First-principles data

Q: What does RPBE give for orthorhombic ScNbH2 (Pmmm) (+2.4% axial strain in the [100] direction)?
A: The average DOS within approximately ±0.2 eV of the Fermi level is 0.479 states/eV per atom and the mean Fermi velocity ⟨vF⟩ is 3.068 10⁵ m/s.

Q: What does GGA-PBEsol give for orthorhombic TiTaMo2 (Pmmm)?
A: The average DOS within approximately ±0.2 eV of the Fermi level is 1.128 states/eV per atom and the mean Fermi velocity ⟨vF⟩ is 4.767 10⁵ m/s.

Task: estimate the WC result for tetragonal SrIn2Ag (P4/mmm).
Answer: average DOS within approximately ±0.2 eV of the Fermi level 0.360 states/eV per atom and mean Fermi velocity ⟨vF⟩ 6.941 10⁵ m/s

Task: estimate the GGA-PBE result for rhombohedral TiTaC2 (R-3m).
Answer: average DOS within approximately ±0.2 eV of the Fermi level 0.298 states/eV per atom